When Sr3LaCr2O8 (space group Amm2) is calculated with r²SCAN+U, the K/G is 1.72, the longitudinal elastic wave velocity (v_l) is 6.83 km s⁻¹, the shear sound velocity is 3.91 km s⁻¹, the v_m is 4.34 km s⁻¹, the T_D is 549 K and the minimum lattice thermal conductivity κ_min is 1.5 W m-1 K-1.
We ran HSE on C20H14SSe (space group P-1) and found that its calculated min. direct gap is 4.53 eV and its calculated band-gap energy (incl. SOC) is 4.51 eV.
When WMnPd14 (space group P4/mmm) is calculated with r²SCAN, the E_f is -0.14 eV atom⁻¹.
We ran r²SCAN+rVV10 shifted to the HSE06 gap on YScBrCl2 (space group C2/m) and found that its n_∞ is 2.63, its electronic part of the relative permittivity (ε_el) is 6.93, its n at 589 nm is 2.26, its long-wavelength birefringence is 0.157, its Δn at 589 nm is 0.685 and its photon energy hν at the 1 per micron onset of direct absorption is 1.34 eV.
We ran r²SCAN on HfPdAu (space group I4mm) and found that its unscreened Drude plasma energy is 4.58 eV, its minimum unscreened plasma energy over polarizations is 4.02 eV, its lowest plasmon energy is 11.78 eV, its interband absorption edge is 0.58 eV, its solar absorptivity of the opaque material is 56 % and its light transmittance τ_v of a 10 nm layer is 33 %.
We ran r²SCAN on RbNaTiO3 (space group C2/c) and found that its m_h* (3° from c) is 1.5 m0, its m_h at 3° to the (100) plane normal is 6.6 m0 and its hole effective mass along [010] is 21 m0.
When Ba2TbInSe5 (space group Cmc21) is calculated with r²SCAN+rVV10, the n(Se 4p) per atom summed over filled states is 4.9 and the mean energy of the filled selenium 4p states measured from the valence band edge is -1.59 eV.
We ran r²SCAN on YMg9Zn3 (space group C2/m) and found that its absorption cross section per particle volume (C_abs/V) for a small sphere immersed in water, 400 to 700 nm is 9.5 μm²/μm³ and its absorption cross section per particle volume (C_abs/V) for a small sphere immersed in water, 700 to 1350 nm is 2.6 μm²/μm³.
We ran r²SCAN+rVV10 on NaTlZnI4 (space group P2_1/m) and found that its minimum Zn–I interatomic distance is 2.59 Å, its minimum Na–I interatomic distance is 3.15 Å and its minimum Tl–I interatomic distance is 3.42 Å.
We ran r²SCAN shifted to the HSE06 gap on Sc3Al5O12 (space group Ia-3d) and found that its photon energy hν at the 10 per micron onset of direct absorption is 6.59 eV, its 589 nm absorption coefficient due to k-conserving transitions is 0.00 per μm and its photovoltaic efficiency limit of a 0.5 μm film from direct optical transitions is 0.0 %.
When ScCo3C (space group Pm-3m) is calculated with r²SCAN, the ω_p is 3.35 eV, the root mean square (RMS) electron velocity on the Fermi surface is 3.24 ×10⁵ m/s, the product of electrical resistivity ρ and carrier mean free path λ is 15.4 ×10⁻¹⁶ Ω m² and the current spin polarization is 42 %.
When SrPuN2 (space group R-3m) is calculated with r²SCAN, the mean Bader effective charge Q_B of Sr is 1.42 e, the mean Bader effective charge Q_B of Pu is 1.97 e and the mean Bader effective charge Q_B of N is -1.69 e.
We ran r²SCAN on Mn4NiIrAl2 (space group P-4m2) and found that its mean Bader effective charge Q_B of Mn is 0.26 e, its mean Bader effective charge Q_B of Ni is -1.26 e, its mean Bader effective charge Q_B of Ir is -2.80 e and its mean Bader effective charge Q_B of Al is 1.50 e.
When LaSiF (space group Cmcm) is calculated with r²SCAN, the absorption cross section per particle volume (C_abs/V) for a small sphere immersed in water, 400 to 700 nm is 15 μm²/μm³ and the absorption cross section per particle volume (C_abs/V) for a small sphere immersed in water, 700 to 1350 nm is 2.9 μm²/μm³.
When Ti3Nb3Al2 (space group Pmmm) is calculated with r²SCAN, the maximum ρλ over the transport axes is 28.0 ×10⁻¹⁶ Ω m² and the current spin polarization is 2 %.
We ran r²SCAN on Y2ZnIn3 (space group Fmmm) and found that its interband ε_2 averaged over 800–2500 nm is 23.